| compound | symmetry | system | method | net moment [μB/atom] |
|---|---|---|---|---|
| MnPt$_2$Zr (100) | I4/mmm, No. 139 | 10.0 Å thick | mBEEF | 1.1 |